Simulation summary

With r2SCAN, we obtain for a dangling bond of N3≡Ga• type near the GaN(1$\bar{1}$00)/SiO$_{2}$ interface (0.7 Å into the GaN from interface 1, total charge +1, reaction: Ga-H + H on an anion → bare Ga + H2) (remark: one path at one site in one model; the H2 is bound to the site; the end is hardly a minimum; not checked against measurements) an energy of the final state with respect to the bare neutral dangling bond, a free H$_{2}$ molecule and a hole at the GaN valence band maximum of -2.22 eV.